Relaxed structures from a DFT study of these cases:
- an O vacancy with added S near the interface of amorphous HfO2 on amorphous In2O3
- an O vacancy near the interface of amorphous HfO2 on amorphous In2O3

They can include metastable forms and reference structures, such as a clean host or a free molecule. Learned potentials proposed many of the starting structures, and made any amorphous part.

A periodic cell (Hf40In52O157S, charge +2), relaxed in r2SCAN:
250
Lattice="11 0 0 0 11 0 0 0 26.2338" pbc="T T T"
O 10.895 9.508 0.009
Hf 5.377 5.478 0.104
O 9.531 7.207 0.302
Hf 7.747 8.216 0.252
O 5.828 9.509 0.255
O 10.954 4.563 0.408
O 1.072 0.875 0.545
O 3.788 6.514 0.575
In 9.819 0.227 0.673
In 1.724 5.718 0.704
O 7.721 0.88 0.768
O 2.712 3.7 0.969
O 2.785 9.735 1.105
In 5.721 0.376 1.39
In 0.749 2.896 1.371
In 4.306 8.351 1.407
O 3.789 1.317 1.595
O 8.68 9.405 1.731
O 9.893 1.983 1.931
O 5.589 4.668 1.897
O 6.554 7.548 1.858
In 10.698 8.388 1.919
In 7.94 2.897 1.985
O 1.471 7.327 2.12
In 2.113 0.199 2.438
O 6.116 2.079 2.639
In 4.226 3.148 2.628
O 8.39 4.851 2.636
O 1.046 4.811 2.861
O 0.22 10.217 3.05
In 6.665 5.913 3.194
O 1.334 1.987 3.281
O 5.595 10.253 3.289
O 4.187 7.62 3.393
In 7.379 9.101 3.354
In 10.159 5.339 3.539
In 2.365 6.53 3.8
O 10.063 7.485 3.774
In 10.253 1.563 3.983
O 3.525 4.562 4.109
O 8.252 2.221 4.17
In 6.369 1.017 4.528
O 2.639 10.641 4.52
O 4.279 2.026 4.635
In 1.663 3.62 4.606
O 7.174 7.446 4.601
In 4.175 9.161 4.818
O 10.556 3.524 4.865
O 7.882 10.455 4.902
O 6.362 4.87 5.001
In 0.776 9.623 4.997
O 2.241 8.116 5.344
O 9.205 5.506 5.545
O 1.413 5.613 5.573
O 10.654 0.482 5.698
In 8.138 3.677 5.734
In 9.103 7.537 5.677
In 4.755 3.735 5.754
In 3.174 0.926 6.146
O 6.575 2.351 6.219
O 5.058 10.77 6.25
In 6.233 6.513 6.415
O 1.814 2.577 6.478
O 4.692 7.983 6.545
O 10.439 8.932 6.511
In 8.945 10.5 6.67
In 10.793 4.87 6.813
In 2.688 6.736 6.995
O 4.405 5.338 7.147
O 7.665 8.039 7.155
O 9.646 3.097 7.436
In 0.272 1.562 7.5
O 4.206 2.508 7.572
O 7.268 4.925 7.6
O 1.882 10.924 7.657
In 5.912 1.267 7.829
In 5.745 9.308 7.848
O 1.496 4.98 8.12
O 7.401 10.752 8.126
O 9.923 6.322 8.192
O 10.096 0.102 8.422
In 0.452 9.316 8.544
O 1.662 7.634 8.554
In 2.713 3.47 8.663
In 5.668 4.499 8.841
In 8.217 7.202 9.084
O 6.044 7.673 9.138
O 4.71 10.943 9.088
In 8.646 3.554 9.241
O 1.33 2.076 9.428
O 6.573 2.518 9.417
In 0.523 6.072 9.596
O 9.652 8.813 9.647
In 2.676 0.328 9.663
O 4.044 4.357 10.007
In 8.632 10.866 9.993
O 7.346 5.137 10.14
O 10.276 4.459 10.201
O 1.503 9.834 10.447
O 9.16 1.962 10.65
In 5.587 1.132 10.884
O 6.636 10.242 10.948
In 0.237 2.853 11.148
In 5.76 8.298 11.082
O 7.907 7.596 11.231
O 3.577 1.352 11.283
O 3.883 7.277 11.297
O 0.598 7.066 11.433
O 1.717 4.535 11.582
S 6.856 4.766 11.693
In 9.887 8.357 11.729
In 2.188 8.451 11.849
In 3.705 5.25 11.915
O 9.12 10.341 11.989
O 6.743 1.359 12.542
In 8.258 2.794 12.549
O 0.888 1.567 12.774
O 10.184 3.707 12.938
In 0.256 5.474 12.921
In 2.947 2.275 13.104
O 4.481 3.663 13.142
In 7.579 6.724 13.144
O 6.126 8.493 13.177
In 7.251 10.389 13.167
O 0.379 9.063 13.262
O 9.605 6.96 13.393
O 3.346 8.999 13.496
In 10.422 10.918 13.489
O 9.237 1.575 14.039
O 3.846 6.054 14.05
O 1.595 3.871 14.249
O 7.21 3.545 14.358
O 3.656 0.951 14.565
O 8.881 9.415 14.577
Hf 0.112 2.602 14.653
O 6.346 6.179 14.692
In 2.298 10.329 14.736
O 0.731 6.35 14.777
Hf 4.638 7.968 14.759
Hf 5.375 4.242 14.901
O 6.901 0.297 15.127
Hf 10.497 8.017 15.13
O 0.562 0.495 15.182
Hf 2.422 5.463 15.515
Hf 7.943 2.137 15.689
O 9.685 3.575 15.705
O 1.275 8.772 15.7
O 6.349 8.478 15.822
O 3.589 3.803 15.926
O 3.91 9.664 16.057
Hf 4.923 0.555 16.201
O 9.068 6.45 16.195
O 5.899 2.51 16.322
O 3.447 7.115 16.316
Hf 8.073 9.975 16.472
O 9.171 0.73 16.588
O 0.902 2.426 16.623
Hf 7.103 6.801 16.633
O 5.723 5.234 16.807
O 10.001 9.162 16.866
Hf 9.374 4.692 17.314
Hf 0.128 0.736 17.422
O 1.789 5.031 17.381
Hf 2.335 8.473 17.394
O 8.071 3.148 17.543
O 6.28 10.691 17.483
O 3.633 1.088 17.605
Hf 2.579 3.077 17.667
O 7.805 8.311 17.842
O 1.492 10.321 17.907
Hf 6.276 3.88 18.101
O 0.709 7.439 18.119
O 7.668 5.543 18.335
O 4.414 3.337 18.571
O 10.631 4.43 18.777
O 8.52 10.319 18.805
Hf 9.964 8.566 18.859
O 10.092 1.523 19.034
O 1.509 1.62 18.957
Hf 6.588 9.632 19.137
O 3.203 8.982 19.211
Hf 2.932 0.091 19.39
Hf 1.234 5.79 19.376
O 5.835 7.784 19.414
O 2.136 3.844 19.633
O 3.175 6.225 19.596
O 9.069 7.155 19.924
O 4.974 10.685 19.902
Hf 0.238 2.892 20.137
O 6.108 4.434 20.137
Hf 7.138 6.368 20.289
O 10.516 9.866 20.275
Hf 8.953 0.552 20.418
Hf 4.08 3.6 20.526
O 7.202 1.753 20.562
O 0.511 7.392 20.646
Hf 4.04 7.612 20.572
O 3.653 1.639 20.804
O 7.202 10.191 21.05
O 0.305 4.877 21.181
O 1.945 10.676 21.212
O 9.58 2.445 21.331
O 8.445 5.084 21.313
Hf 5.634 0.72 21.541
O 5.492 6.627 21.621
Hf 7.469 3.425 21.827
Hf 0.859 9.045 21.762
Hf 9.905 6.489 21.855
O 1.081 2.411 21.986
O 3.202 4.691 21.955
O 7.819 7.55 22.003
O 2.784 7.966 22.105
O 5.377 2.798 22.151
O 9.327 0.081 22.369
O 10.019 8.485 22.66
O 4.262 10.849 22.712
Hf 2.488 1.013 22.804
Hf 8.052 9.521 22.888
Hf 1.316 4.399 23.023
O 6.506 4.719 23.227
Hf 10.238 1.723 23.288
O 0.563 6.386 23.261
O 6.778 0.257 23.486
O 8.22 2.679 23.485
Hf 6.623 6.726 23.477
Hf 4.455 4.34 23.551
O 6.194 8.752 23.685
O 0.829 0.523 23.812
O 2.974 2.786 23.782
O 9.073 6.272 23.923
O 1.174 8.964 23.851
O 10.745 3.606 23.999
Hf 2.649 7.261 24.085
O 4.685 6.319 24.186
O 2.535 5.196 24.449
Hf 5.049 10.261 24.533
Hf 10.471 7.847 24.713
O 3.159 0.402 24.837
O 8.601 9.031 24.815
O 9.375 1.06 25.031
O 3.54 8.875 24.951
Hf 7.444 1.717 25.095
In 9.388 4.699 25.305
O 4.95 3.776 25.438
Hf 1.78 10.097 25.541
O 5.494 1.091 25.564
O 6.897 6.569 25.588
O 1.261 7.298 25.625
In 3.506 2.209 25.855
O 7.859 3.514 26.109

A periodic cell (Hf40In52O157S, charge +1, net moment 1 μB), relaxed in r2SCAN:
250
Lattice="11 0 0 0 11 0 0 0 26.2338" pbc="T T T"
Hf 7.708 8.138 0.208
Hf 5.641 5.444 0.3
O 9.516 7.157 0.262
O 5.808 9.462 0.267
O 10.943 4.582 0.417
In 1.813 5.662 0.504
O 3.924 6.39 0.491
In 9.792 0.229 0.649
O 1.023 0.832 0.558
O 7.688 0.894 0.744
O 2.683 3.665 0.965
O 2.759 9.681 1.097
In 4.25 8.256 1.329
In 5.685 0.333 1.396
In 0.721 2.893 1.377
O 3.746 1.272 1.585
O 6.508 7.133 1.576
O 8.658 9.369 1.628
In 10.758 8.308 1.845
O 9.861 1.994 1.908
In 7.88 2.872 2.032
O 1.563 7.223 2.005
O 5.603 4.562 2.072
In 2.094 0.141 2.445
O 6.078 1.991 2.655
In 4.194 3.057 2.667
O 0.991 4.724 2.864
O 0.196 10.139 3.031
O 8.175 4.695 3.137
O 5.579 10.173 3.243
O 1.306 1.926 3.263
O 4.312 7.446 3.343
In 7.472 9.253 3.286
In 6.302 6.021 3.424
In 10.126 5.322 3.525
In 2.379 6.412 3.711
O 10.074 7.429 3.676
In 10.248 1.465 3.954
O 8.222 2.016 4.096
O 3.522 4.508 4.109
O 7.145 7.616 4.402
O 2.663 10.546 4.488
In 6.316 0.952 4.588
O 4.305 1.987 4.64
In 1.623 3.56 4.575
O 10.437 3.465 4.832
In 4.236 9.041 4.796
O 7.9 10.457 4.908
In 0.769 9.55 4.996
O 2.251 8.029 5.191
In 8.12 3.73 5.311
O 6.31 5.054 5.358
O 1.357 5.572 5.489
In 8.923 7.541 5.514
O 10.697 0.44 5.694
O 9.209 5.522 5.653
In 4.756 3.672 5.819
In 3.177 0.85 6.12
O 6.651 2.433 6.229
O 5.09 10.694 6.168
O 1.821 2.53 6.372
O 10.339 8.842 6.462
O 4.587 7.888 6.614
In 10.853 4.792 6.745
In 8.976 10.533 6.654
In 2.63 6.713 6.893
In 5.958 6.294 7.139
O 7.526 7.895 7.061
O 4.129 5.157 7.205
In 0.34 1.56 7.524
O 4.176 2.293 7.513
O 9.855 3.111 7.603
O 1.846 10.871 7.603
In 5.705 9.294 7.849
In 5.981 1.287 7.865
O 1.548 4.984 8.089
O 7.407 10.701 8.06
O 10.095 0.063 8.437
O 9.91 6.049 8.358
O 1.624 7.693 8.439
O 7.221 5.106 8.478
In 0.422 9.357 8.523
In 3.019 3.655 8.585
In 8.213 7.247 8.901
O 4.635 10.778 9.025
O 5.992 7.609 9.121
In 9.101 4.197 9.215
O 1.565 2.15 9.327
In 0.679 6.162 9.539
In 2.683 0.325 9.587
O 6.363 2.07 9.717
O 9.63 8.679 9.7
In 8.637 10.654 10.037
In 6.192 4.136 10.072
O 4.209 4.485 10.094
O 10.767 4.482 10.446
O 1.386 9.919 10.426
O 6.692 9.871 10.647
In 5.498 0.593 10.942
O 8.044 3.779 10.927
O 8.319 6.602 10.927
O 9.763 1.251 11.142
In 0.443 2.657 11.063
In 5.575 8.171 11.147
O 3.551 1.13 11.367
O 0.68 6.986 11.446
O 3.653 7.334 11.357
O 2.051 4.146 11.847
S 6.973 6.158 11.816
In 9.788 8.053 11.782
In 2.014 8.591 11.897
In 3.763 5.353 11.968
O 8.896 9.919 12.128
In 8.251 2.319 12.311
O 6.742 0.935 12.532
In 0.53 5.33 12.844
O 0.974 1.66 12.86
In 10.466 0.057 13.03
In 3.053 2.403 13.006
O 10.091 3.824 13.046
O 4.663 3.767 13.072
O 5.709 8.812 13.199
O 0.212 9.085 13.202
O 9.694 6.793 13.451
O 3.074 9.157 13.543
In 7.268 10.123 13.467
In 8.546 5.104 13.783
O 9.249 1.534 14.018
O 7.236 3.413 14.045
O 4.131 6.101 14.18
O 1.522 3.959 14.396
O 3.638 1.124 14.586
O 0.968 6.52 14.573
Hf 0.084 2.612 14.685
Hf 4.458 8.178 14.741
In 2.189 10.547 14.785
Hf 5.418 4.354 14.881
O 6.968 5.824 14.873
O 8.778 9.228 14.887
O 0.422 0.538 15.13
Hf 10.512 7.997 15.05
O 6.921 0.375 15.229
Hf 7.912 2.214 15.621
O 9.57 3.763 15.592
Hf 2.463 5.54 15.554
O 1.159 8.897 15.715
O 6.109 8.382 15.837
O 3.617 3.884 15.912
O 3.828 9.831 16.034
Hf 4.897 0.656 16.179
O 5.901 2.676 16.209
O 9.303 6.563 16.283
O 3.313 7.254 16.312
O 9.136 0.977 16.63
O 0.815 2.476 16.64
Hf 7.129 6.907 16.588
Hf 8.161 10.178 16.62
O 5.61 5.453 16.839
O 10.157 9.714 17.156
Hf 9.367 4.778 17.335
Hf 0.065 0.719 17.447
O 1.738 5.089 17.361
Hf 2.252 8.587 17.377
O 7.998 3.28 17.475
O 6.2 10.699 17.479
O 3.669 1.227 17.614
Hf 2.541 3.127 17.653
O 7.95 8.433 17.777
O 1.623 10.479 17.857
Hf 6.214 4.045 18.047
O 0.659 7.522 18.106
O 7.673 5.65 18.294
O 4.378 3.459 18.56
O 10.608 4.478 18.793
Hf 9.983 8.64 18.887
O 8.383 10.492 18.871
O 1.501 1.695 18.966
O 10.083 1.569 19.08
O 3.201 9.072 19.174
Hf 6.532 9.715 19.157
O 5.854 7.838 19.312
Hf 2.936 0.186 19.383
Hf 1.203 5.853 19.361
O 2.114 3.919 19.624
O 3.136 6.291 19.561
O 9.029 7.233 19.941
O 4.955 10.766 19.932
Hf 0.23 2.947 20.142
O 6.107 4.502 20.108
Hf 7.136 6.435 20.257
O 10.49 9.956 20.281
Hf 8.911 0.647 20.463
Hf 4.075 3.686 20.53
Hf 4.015 7.7 20.484
O 7.183 1.834 20.619
O 0.471 7.479 20.592
O 3.653 1.73 20.807
O 7.145 10.257 21.104
O 0.286 4.944 21.173
O 1.931 10.763 21.2
O 8.434 5.145 21.29
O 9.566 2.523 21.37
O 5.464 6.719 21.498
Hf 5.618 0.803 21.576
Hf 0.851 9.121 21.74
Hf 9.897 6.547 21.837
Hf 7.444 3.517 21.855
O 1.081 2.488 21.987
O 3.184 4.749 21.973
O 7.789 7.602 22.022
O 2.773 8.088 22.016
O 5.359 2.875 22.174
O 9.299 0.149 22.406
O 10.007 8.543 22.635
O 4.241 10.931 22.737
Hf 2.46 1.079 22.814
Hf 8.041 9.573 22.896
Hf 1.312 4.458 23.008
O 6.442 4.827 23.174
O 0.682 6.495 23.158
Hf 10.217 1.805 23.31
Hf 6.44 6.846 23.382
O 6.767 0.36 23.537
O 8.198 2.824 23.55
Hf 4.43 4.407 23.606
O 6.147 8.867 23.65
O 0.796 0.607 23.812
O 2.978 2.835 23.798
O 1.158 9.055 23.812
O 9.26 6.282 23.889
O 4.53 6.453 23.943
O 10.758 3.674 24.008
Hf 2.607 7.322 23.985
O 2.482 5.233 24.506
Hf 5.007 10.316 24.547
Hf 10.466 7.882 24.675
O 8.574 9.018 24.798
O 3.117 0.444 24.856
O 3.512 8.914 24.924
O 9.342 1.156 25.048
Hf 7.403 1.784 25.112
In 9.375 4.752 25.317
O 6.918 6.552 25.374
O 4.985 3.861 25.477
Hf 1.758 10.112 25.547
O 5.458 1.127 25.597
O 1.263 7.362 25.585
In 3.529 2.249 25.861
O 7.775 3.654 26.204
O 10.86 9.499 26.218

A periodic cell (Hf40In52O157S), relaxed in r2SCAN:
250
Lattice="11 0 0 0 11 0 0 0 26.2338" pbc="T T T"
O 10.898 9.501 0.009
Hf 5.467 5.565 0.22
Hf 7.713 8.153 0.221
O 9.519 7.193 0.319
O 5.827 9.521 0.255
O 1.049 0.861 0.54
O 10.881 4.589 0.48
O 3.773 6.518 0.48
In 9.806 0.217 0.653
In 1.724 5.707 0.711
O 7.706 0.872 0.751
O 2.661 3.71 0.966
O 2.781 9.753 1.111
In 0.724 2.884 1.345
In 5.68 0.397 1.372
In 4.266 8.334 1.386
O 3.746 1.339 1.578
O 6.368 7.258 1.56
O 8.66 9.38 1.665
O 9.88 1.985 1.884
In 10.738 8.387 1.902
In 7.904 2.889 1.984
O 5.493 4.694 2.013
O 1.556 7.367 2.098
In 2.101 0.211 2.45
O 6.061 2.092 2.601
In 4.159 3.15 2.669
O 1.025 4.866 2.881
O 8.152 4.746 3.072
O 0.187 10.242 3.071
O 5.563 10.242 3.214
O 1.331 2.024 3.257
In 7.454 9.328 3.318
In 6.298 6.092 3.371
O 4.274 7.532 3.397
In 10.108 5.366 3.493
O 10.1 7.463 3.707
In 2.325 6.528 3.823
In 10.254 1.497 3.933
O 8.218 2.062 4.028
O 3.47 4.621 4.153
O 7.212 7.643 4.376
In 6.282 1.072 4.544
O 2.663 10.655 4.495
O 4.292 2.132 4.623
In 1.569 3.65 4.631
O 10.413 3.507 4.739
In 4.202 9.148 4.798
O 7.859 10.562 4.908
In 0.803 9.687 5.063
In 8.138 3.796 5.233
O 6.304 5.19 5.318
O 2.233 8.117 5.288
In 8.995 7.574 5.549
O 9.216 5.548 5.611
O 1.328 5.623 5.612
O 10.686 0.524 5.697
In 4.717 3.885 5.818
O 6.654 2.59 6.118
O 5.072 10.833 6.078
In 3.198 0.967 6.158
O 1.784 2.576 6.418
O 10.37 8.943 6.451
O 4.608 8.095 6.606
In 8.953 10.577 6.645
In 10.762 4.927 6.904
In 6.045 6.567 7.013
In 2.641 6.789 7.019
O 7.648 8.017 7.052
O 4.255 5.387 7.329
O 4.214 2.528 7.396
In 0.327 1.601 7.578
O 9.785 3.179 7.597
O 1.9 10.884 7.616
In 6.067 1.605 7.829
In 5.645 9.618 7.798
O 7.388 10.94 8.003
O 1.576 4.957 8.183
O 9.978 6.363 8.275
O 10.066 0.154 8.38
O 7.253 5.359 8.5
O 1.606 7.707 8.548
In 0.34 9.354 8.543
In 2.879 3.475 8.677
O 4.746 0.313 8.934
In 8.209 7.329 9.011
O 6.076 8.04 9.037
O 1.457 2.061 9.419
In 8.735 3.717 9.365
O 6.784 2.643 9.478
In 0.593 6.082 9.607
O 9.502 8.929 9.632
In 2.724 0.062 9.724
In 5.934 4.629 9.922
In 8.627 10.969 9.999
O 4.224 3.509 10.289
O 10.318 4.558 10.402
O 0.991 10.067 10.465
O 3.623 9.25 10.55
O 9.283 1.949 10.66
O 6.675 10.557 10.814
In 5.443 1.395 10.854
In 5.602 8.765 10.965
In 0.294 2.724 11.111
O 7.829 7.522 11.137
S 4.912 6.386 11.292
O 1.63 4.522 11.42
O 7.556 4.471 11.375
O 0.577 7.154 11.377
O 3.502 1.033 11.453
In 9.74 8.345 11.693
In 2.021 8.706 11.73
In 3.504 4.674 12.13
O 8.968 10.293 12.111
O 6.657 1.536 12.523
In 8.284 2.818 12.491
In 7.501 6.154 12.646
In 0.096 5.443 12.668
O 0.825 1.432 12.785
O 10.239 3.611 12.961
O 5.881 8.859 13.122
In 7.075 10.577 13.127
In 2.913 1.921 13.215
O 4.536 3.268 13.237
O 9.475 6.806 13.247
O 0.26 8.984 13.249
O 3.118 8.628 13.542
In 10.366 10.856 13.525
O 9.215 1.551 14.039
O 3.94 5.718 14.11
O 1.732 3.652 14.153
O 7.282 3.644 14.32
O 6.439 6.222 14.413
O 0.764 6.182 14.534
Hf 4.718 7.715 14.508
O 3.677 0.647 14.597
Hf 0.138 2.537 14.643
In 2.235 10.081 14.785
Hf 5.371 4.187 14.856
O 8.974 9.236 14.868
Hf 10.474 7.782 14.962
O 6.949 0.316 15.155
O 0.581 0.402 15.183
Hf 2.387 5.371 15.485
Hf 7.942 2.197 15.639
O 9.745 3.591 15.7
O 1.102 8.603 15.781
O 6.039 8.316 15.876
O 3.592 3.754 15.975
O 9.231 6.457 16.149
Hf 4.902 0.458 16.239
O 3.355 7.066 16.157
O 5.905 2.53 16.277
O 3.742 9.683 16.277
Hf 7.187 6.856 16.456
O 9.187 0.897 16.609
O 0.94 2.358 16.606
O 5.792 5.304 16.643
Hf 8.224 10.107 16.57
O 10.184 9.687 17.243
Hf 9.412 4.696 17.293
O 1.725 4.997 17.357
Hf 2.414 8.434 17.367
Hf 0.133 0.621 17.451
O 8.056 3.207 17.515
O 6.281 10.609 17.454
O 3.692 1.136 17.653
Hf 2.576 3.028 17.662
O 7.93 8.341 17.696
O 1.612 10.289 17.941
Hf 6.262 3.963 18.008
O 7.667 5.621 18.236
O 0.705 7.409 18.151
O 4.422 3.429 18.558
O 10.615 4.397 18.799
Hf 10.106 8.577 18.924
O 8.408 10.378 18.897
O 1.516 1.573 18.984
O 10.106 1.485 19.072
Hf 6.567 9.62 19.142
O 3.255 8.929 19.232
Hf 2.95 0.064 19.38
Hf 1.227 5.765 19.355
O 5.872 7.762 19.391
O 2.136 3.819 19.631
O 3.178 6.185 19.57
O 9.076 7.166 19.918
O 4.995 10.717 19.882
Hf 0.252 2.866 20.129
O 6.177 4.429 20.085
Hf 7.183 6.359 20.225
O 10.536 9.895 20.341
Hf 8.943 0.564 20.45
Hf 4.11 3.62 20.518
O 7.22 1.762 20.613
O 0.511 7.43 20.631
Hf 4.046 7.566 20.559
O 3.678 1.661 20.808
O 7.146 10.187 21.108
O 0.316 4.892 21.174
O 1.988 10.666 21.233
O 8.464 5.1 21.319
O 9.596 2.465 21.358
Hf 5.638 0.737 21.535
O 5.521 6.586 21.561
Hf 7.483 3.449 21.839
Hf 9.925 6.51 21.846
Hf 0.897 9.047 21.796
O 1.099 2.419 21.994
O 3.229 4.7 21.958
O 7.834 7.57 22.002
O 2.815 7.965 22.105
O 5.398 2.824 22.15
O 9.315 0.101 22.408
O 10.037 8.499 22.674
O 4.284 10.872 22.728
Hf 2.511 1.031 22.803
Hf 8.055 9.528 22.896
Hf 1.345 4.421 23.002
O 6.509 4.731 23.226
O 0.647 6.423 23.209
Hf 10.26 1.744 23.292
Hf 6.575 6.75 23.408
O 6.802 0.283 23.542
O 8.255 2.748 23.527
Hf 4.473 4.367 23.59
O 6.183 8.778 23.679
O 0.846 0.528 23.808
O 3.015 2.797 23.786
O 9.193 6.258 23.907
O 1.188 8.97 23.874
O 10.805 3.611 24.029
O 4.655 6.378 24.101
Hf 2.654 7.257 24.099
O 2.54 5.19 24.457
Hf 5.053 10.279 24.549
Hf 10.473 7.841 24.715
O 3.166 0.433 24.848
O 8.592 9.001 24.818
O 9.386 1.085 25.034
O 3.532 8.901 24.964
Hf 7.449 1.725 25.093
In 9.387 4.681 25.277
O 6.966 6.516 25.444
O 4.965 3.872 25.501
Hf 1.785 10.132 25.538
O 5.484 1.142 25.563
O 1.233 7.26 25.628
In 3.538 2.264 25.855
O 7.852 3.548 26.156

A periodic cell (Hf40In52O157S, charge +2), relaxed in r2SCAN:
250
Lattice="11 0 0 0 11 0 0 0 26.2338" pbc="T T T"
O 10.911 9.499 0.02
Hf 5.39 5.462 0.14
O 9.537 7.194 0.302
Hf 7.753 8.201 0.251
O 5.84 9.494 0.264
O 10.958 4.573 0.431
O 1.107 0.867 0.534
In 9.825 0.215 0.628
O 3.8 6.511 0.577
In 1.734 5.726 0.707
O 7.726 0.874 0.754
O 2.733 3.708 0.983
O 2.794 9.715 1.111
In 5.73 0.374 1.392
In 0.777 2.897 1.366
In 4.329 8.345 1.409
O 3.801 1.315 1.6
O 8.697 9.407 1.72
O 9.932 1.963 1.867
O 6.604 7.506 1.876
In 10.699 8.394 1.93
In 7.961 2.83 1.977
O 5.569 4.684 1.956
O 1.46 7.325 2.14
In 2.137 0.194 2.427
O 6.112 2.077 2.641
In 4.217 3.138 2.682
O 8.373 4.731 2.808
O 1.077 4.808 2.879
O 0.214 10.252 3.093
O 1.381 1.993 3.275
In 6.677 5.881 3.254
In 7.406 9.071 3.347
O 5.609 10.219 3.263
O 4.204 7.601 3.386
In 10.189 5.336 3.566
O 10.003 7.458 3.743
In 2.382 6.51 3.804
In 10.314 1.42 3.888
O 8.278 1.99 4.074
O 3.533 4.572 4.209
In 6.356 0.969 4.544
O 2.669 10.642 4.504
O 4.322 2.055 4.642
In 1.621 3.626 4.641
O 7.196 7.429 4.614
O 10.472 3.442 4.752
In 4.204 9.166 4.789
O 7.858 10.362 4.938
In 0.824 9.663 5.052
O 6.468 4.877 5.162
O 2.255 8.103 5.333
In 8.34 3.523 5.526
O 9.213 5.477 5.633
O 1.303 5.616 5.563
O 10.661 0.485 5.7
In 9.138 7.522 5.685
In 4.832 3.743 5.829
In 3.188 0.939 6.134
O 6.681 2.391 6.206
O 5.091 10.813 6.188
In 6.269 6.574 6.422
O 1.778 2.575 6.474
O 4.731 8.037 6.51
O 10.459 8.928 6.501
In 8.955 10.496 6.67
In 10.765 4.893 6.961
In 2.632 6.731 6.974
O 4.451 5.441 7.198
O 7.682 8.009 7.191
O 9.571 3.127 7.423
In 0.238 1.584 7.509
O 4.194 2.433 7.474
O 1.869 10.888 7.607
In 5.969 1.337 7.828
In 5.705 9.376 7.826
O 1.589 4.985 8.098
O 7.392 10.721 8.099
O 10.153 6.508 8.184
O 10.096 0.108 8.403
O 7.301 5.314 8.401
In 0.456 9.257 8.542
In 2.78 3.426 8.608
O 1.786 7.646 8.623
In 8.353 7.176 9.042
O 4.701 10.944 9.027
O 5.839 7.69 9.132
In 5.365 5.583 9.208
In 8.444 3.577 9.293
O 1.361 2.069 9.398
O 6.686 2.31 9.489
In 2.667 0.291 9.607
O 9.657 8.876 9.636
In 0.669 6.005 9.675
O 3.951 4.367 10.008
O 10.269 4.418 9.974
In 8.624 10.916 9.976
O 1.501 9.822 10.455
O 9.207 1.931 10.668
In 5.588 1.097 10.859
O 6.635 10.22 10.938
In 0.174 2.866 11.075
O 7.954 7.555 11.139
In 5.78 8.301 11.107
O 3.574 1.258 11.254
O 7.672 4.38 11.259
O 3.9 7.182 11.286
O 1.575 4.637 11.486
O 0.576 7.103 11.454
S 6.315 5.228 11.629
In 9.886 8.382 11.707
In 2.219 8.421 11.814
In 3.57 5.143 11.985
O 9.097 10.343 11.993
In 8.235 2.765 12.53
O 6.7 1.358 12.555
O 0.871 1.589 12.742
O 10.159 3.707 12.893
In 0.18 5.492 12.95
In 2.933 2.099 13.076
O 4.351 3.548 13.181
In 7.536 6.814 13.154
O 6.132 8.53 13.186
In 7.252 10.419 13.18
O 0.364 9.079 13.292
O 9.558 6.977 13.387
O 3.336 8.925 13.501
In 10.43 10.942 13.453
O 9.23 1.577 14.035
O 3.872 5.982 14.075
O 1.54 3.927 14.221
O 7.187 3.558 14.307
O 3.647 0.854 14.564
Hf 0.099 2.621 14.629
O 8.845 9.409 14.59
O 6.344 6.219 14.724
In 2.269 10.26 14.736
O 0.706 6.381 14.776
Hf 4.635 7.946 14.8
Hf 5.341 4.26 14.851
O 6.891 0.308 15.138
Hf 10.47 8.04 15.133
O 0.566 0.5 15.159
Hf 2.385 5.449 15.518
Hf 7.925 2.159 15.664
O 9.672 3.6 15.68
O 1.253 8.753 15.733
O 3.562 3.801 15.929
O 6.329 8.491 15.851
O 3.894 9.634 16.076
Hf 4.915 0.544 16.205
O 9.064 6.465 16.207
O 5.882 2.514 16.298
O 3.423 7.1 16.312
Hf 8.064 9.997 16.479
O 9.158 0.754 16.579
O 0.887 2.431 16.607
Hf 7.096 6.805 16.647
O 5.709 5.228 16.79
O 10.001 9.205 16.87
Hf 9.37 4.696 17.308
Hf 0.119 0.732 17.402
O 1.756 5.029 17.382
Hf 2.328 8.465 17.413
O 8.059 3.159 17.52
O 6.265 10.691 17.491
O 3.625 1.087 17.602
Hf 2.567 3.077 17.661
O 7.816 8.32 17.849
O 1.489 10.32 17.909
Hf 6.257 3.879 18.079
O 0.688 7.442 18.138
O 7.656 5.541 18.331
O 4.402 3.332 18.57
O 10.614 4.424 18.785
O 8.504 10.334 18.804
O 1.503 1.623 18.947
Hf 9.944 8.57 18.851
O 10.092 1.515 19.03
Hf 6.58 9.63 19.142
O 3.196 8.984 19.224
Hf 2.923 0.093 19.388
Hf 1.216 5.788 19.384
O 5.831 7.777 19.403
O 2.129 3.846 19.635
O 3.159 6.233 19.584
O 9.069 7.147 19.925
O 4.968 10.686 19.903
Hf 0.235 2.887 20.132
O 6.101 4.429 20.13
Hf 7.136 6.361 20.286
O 10.503 9.855 20.276
Hf 8.951 0.551 20.416
Hf 4.076 3.598 20.527
O 7.2 1.747 20.566
Hf 4.036 7.606 20.57
O 0.515 7.38 20.669
O 3.647 1.638 20.808
O 7.196 10.183 21.056
O 0.297 4.871 21.189
O 1.937 10.678 21.213
O 9.579 2.441 21.328
O 8.438 5.08 21.313
Hf 5.631 0.717 21.54
O 5.493 6.629 21.617
Hf 7.461 3.423 21.823
Hf 0.856 9.044 21.763
Hf 9.901 6.486 21.859
O 1.08 2.41 21.989
O 3.203 4.691 21.96
O 7.82 7.545 22.007
O 2.787 7.963 22.107
O 5.373 2.793 22.153
O 9.328 0.077 22.367
O 10.02 8.48 22.666
O 4.264 10.841 22.714
Hf 2.489 1.01 22.806
Hf 8.057 9.515 22.891
Hf 1.316 4.396 23.027
O 6.499 4.715 23.226
Hf 10.242 1.723 23.277
O 0.558 6.378 23.276
O 6.781 0.258 23.489
O 8.223 2.691 23.485
Hf 6.619 6.72 23.478
Hf 4.452 4.339 23.562
O 6.205 8.749 23.695
O 0.829 0.52 23.811
O 2.976 2.783 23.792
O 9.071 6.265 23.927
O 1.177 8.96 23.851
O 10.754 3.597 24.014
Hf 2.657 7.257 24.084
O 4.681 6.319 24.182
O 2.535 5.192 24.456
Hf 5.056 10.258 24.532
Hf 10.478 7.837 24.715
O 3.166 0.397 24.837
O 8.615 9.029 24.822
O 9.366 1.056 25.011
O 3.55 8.871 24.951
Hf 7.44 1.722 25.084
In 9.4 4.693 25.308
O 4.961 3.774 25.452
Hf 1.796 10.085 25.542
O 5.497 1.085 25.566
O 6.89 6.559 25.593
O 1.275 7.305 25.631
In 3.513 2.203 25.866
O 7.864 3.518 26.124
